Calculated properties

formula & system & functional & remark & result \\
\hline
(CH3)2NNH2 adsorbed on Ru(0001) precovered with 1.3 dmbd per nm² & 1.59 nm² cell, dmbd: 2,3-dimethylbutadiene & rev-vdW-DF2 & - & net atoms-in-molecules (AIM) charge of the adsorbate 0.13 e; ΔWF on adsorption -0.69 eV; maximum harmonic vibrational wavenumber of the adsorbate 3339 1/cm \\
bis(N,N'-diisopropylacetamidinato)nickel adsorbed on bare Cu(111) & coverage 0.67 per nm², intact & r2SCAN+rVV10 & - & net QTAIM charge of the adsorbate -0.30 e; adsorbate-induced work-function shift, Δφ -1.54 eV; absolute Hirshfeld spin moment of the adsorbate 1.33 μB \\
MoCl5 on the bare NiAl(110) surface & coverage 1.08 × 10¹⁴ cm⁻², molecular state & r2SCAN+rVV10 & - & net QTAIM charge of the adsorbate -1.92 e; adsorbate-induced work-function shift, Δφ 1.19 eV; absolute Hirshfeld spin moment of the adsorbate 2.52 μB \\
benzaldehyde adsorbed on Mo(110), with half a layer of O in threefold hollows (2×1) & coverage 0.89 × 10¹⁴ cm⁻², molecular state & r2SCAN+rVV10 & - & net QTAIM charge of the adsorbate -0.68 e; adsorbate-induced work-function shift, Δφ -0.40 eV \\
butanal adsorbed on bare Co(0001) & coverage 1.19 × 10¹⁴ cm⁻², molecular state & r2SCAN+rVV10 & - & net QTAIM charge of the adsorbate -0.58 e; adsorbate-induced work-function shift, Δφ -0.90 eV; absolute Hirshfeld spin moment of the adsorbate 0.07 μB \\
atomic H adsorbed on Co/Si-terminated CoSi(100) precovered with 8.5 Cl per nm² & 1.17 nm² cell & rev-vdW-DF2 & the surface itself rearranges & net atoms-in-molecules (AIM) charge of the adsorbate -0.23 e; ΔWF on adsorption 0.26 eV; maximum harmonic vibrational wavenumber of the adsorbate 1349 1/cm \\
Ti(CH2)(CH3) adsorbed on Si-terminated C54-TiSi2(111) & - & rev-vdW-DF2 & - & net atoms-in-molecules (AIM) charge of the adsorbate -0.65 e; work function change upon adsorption at one adsorbate per 1.36 nm² -0.64 eV; maximum harmonic vibrational wavenumber of the adsorbate 3007 1/cm \\
SiMe3(NMe2) adsorbed on fluorinated monoclinic HfO2(001), with 7.6 bridging F per nm² & coverage 0.95 × 10¹⁴ cm⁻², molecular state & r2SCAN+rVV10 & one of several forms of this termination; the surface is metastable, as it has a lower form & net QTAIM charge of the adsorbate 0.13 e; ΔE_vac on adsorption -0.97 eV \\
SiCl2OC(CH3)(CHC(CH3)(O)) adsorbed on Si-terminated MnP-type RhSi(011) (axes b < a < c) & - & rev-vdW-DF2 & some starts fell apart, so it may be short-lived & net atoms-in-molecules (AIM) charge of the adsorbate -1.38 e; work function change upon adsorption at one adsorbate per 1.58 nm² 0.02 eV; maximum harmonic vibrational wavenumber of the adsorbate 3062 1/cm \\
aniline adsorbed on amorphous Al2O3 with 7.2 F per nm² & coverage 0.90 per nm², intact & r2SCAN+rVV10 & one small patch, and a learned potential made the glass; the surface is metastable, as it has a lower form; a bond of the surface opens & net QTAIM charge of the adsorbate 0.07 e; ΔE_vac on adsorption -0.74 eV \\
H2S adsorbed on OH-terminated amorphous SiO2 (4.1 OH nm⁻²) & coverage 0.69 × 10¹⁴ cm⁻², molecular state & r2SCAN+rVV10 & one small patch, and a learned potential made the glass; the surface is metastable, as it has a lower form & net QTAIM charge of the adsorbate 0.05 e; ΔE_vac on adsorption 0.13 eV \\
tBuCOOH adsorbed on TiN(111), with a full layer of O in the places of the next N, and H on one O in three & coverage 1.08 × 10¹⁴ cm⁻², molecular state & r2SCAN+rVV10 & an idealized termination & net QTAIM charge of the adsorbate -0.01 e; adsorbate-induced work-function shift, Δφ 0.06 eV \\
O3 adsorbed on the Ir(111) surface with 3.1 preadsorbed acetylacetonate ligands per nm² & 1.61 nm² cell, acac: acetylacetonate & rev-vdW-DF2 & the layer rearranges into a higher form than its reference, and a lower one may exist; an adsorbed state may be short-lived; it may split as it lands; the layer has a lower arrangement that the search missed; the search may have missed a lower arrangement of the layer & net atoms-in-molecules (AIM) charge of the adsorbate -0.94 e; ΔWF on adsorption 0.06 eV; maximum harmonic vibrational wavenumber of the adsorbate 736 1/cm \\
cyclo[C(CH)CHCHCHCH]* on Rh(211) & - & rev-vdW-DF2 & - & net atoms-in-molecules (AIM) charge of the adsorbate -0.36 e; work function change upon adsorption at one adsorbate per 1.07 nm² -0.69 eV; maximum harmonic vibrational wavenumber of the adsorbate 3132 1/cm \\
SiH2Cl2 adsorbed on bare monoclinic ZrO2(-111) & coverage 0.75 per nm², intact & r2SCAN+rVV10 & at best metastable, as a reacted form is lower in r2SCAN+rVV10 & net QTAIM charge of the adsorbate 0.11 e; ΔE_vac on adsorption 0.55 eV \\
Mo(N(CH3)2)3 adsorbed on Si-terminated tetragonal MoSi2(112) precovered with 14.5 Si per nm² & lateral cell area: 1.65 nm² & rev-vdW-DF2 & the surface itself rearranges; an adsorbed state may be short-lived; the search may have missed a lower arrangement of the layer & net atoms-in-molecules (AIM) charge of the adsorbate -0.76 e; ΔWF on adsorption -1.18 eV; maximum harmonic vibrational wavenumber of the adsorbate 3092 1/cm \\
SiH3N(CH3)2 adsorbed on Ni-terminated δ-Ni2Si(100) (axes b < a < c) precovered with 1.3 iPr-amd per nm² & 1.57 nm² cell, iPr-amd: N,N'-diisopropylacetamidinate & rev-vdW-DF2 & the surface itself rearranges; the layer rearranges into a higher form than its reference, and a lower one may exist & net atoms-in-molecules (AIM) charge of the adsorbate 0.00 e; ΔWF on adsorption 0.21 eV; maximum harmonic vibrational wavenumber of the adsorbate 3022 1/cm \\
GaEt3 adsorbed on hydroxylated anatase TiO2(001), with 4.7 terminal OH per nm² & coverage 0.78 × 10¹⁴ cm⁻², molecular state & r2SCAN+rVV10 & the real surface's reconstruction is left out & net QTAIM charge of the adsorbate -0.01 e; ΔE_vac on adsorption -0.03 eV \\
B adatom on Si-terminated CoSi2(111) & - & rev-vdW-DF2 & - & net atoms-in-molecules (AIM) charge of the adsorbate -0.78 e; work function change upon adsorption at one adsorbate per 1.12 nm² -0.15 eV; maximum harmonic vibrational wavenumber of the adsorbate 579 1/cm \\
Si2 adsorbed on Al-terminated Al3Ta(110) & - & rev-vdW-DF2 & - & net atoms-in-molecules (AIM) charge of the adsorbate -2.00 e; work function change upon adsorption at one adsorbate per 1.4 nm² 0.37 eV; maximum harmonic vibrational wavenumber of the adsorbate 363 1/cm \\
SiH3Cl adsorbed on Si(100)-(2×1), with one H on each dimer atom & coverage 0.85 per nm², intact & r2SCAN+rVV10 & - & net QTAIM charge of the adsorbate -0.02 e; ΔE_vac on adsorption 0.19 eV \\
acetic acid adsorbed on W(110), with half a layer of O in threefold hollows (2×1) & coverage 0.88 × 10¹⁴ cm⁻², molecular state & r2SCAN+rVV10 & - & net QTAIM charge of the adsorbate 0.02 e; adsorbate-induced work-function shift, Δφ -0.98 eV \\
HCOOH on 4H-polytype SiC(0001) whose top Si atoms each carry one OH & coverage 1.02 × 10¹⁴ cm⁻², molecular state & r2SCAN+rVV10 & an idealized termination & net QTAIM charge of the adsorbate -0.02 e; ΔE_vac on adsorption 0.00 eV \\
XeF2/AlN(0001) with NH2 and NH3 on the top-layer Al atoms in a 3:1 ratio & coverage 1.00 × 10¹⁴ cm⁻², molecular state & r2SCAN+rVV10 & the slab has an unscreened polarization field; at best metastable, as a reacted form is lower in r2SCAN+rVV10 & net QTAIM charge of the adsorbate -0.02 e; ΔE_vac on adsorption 0.09 eV \\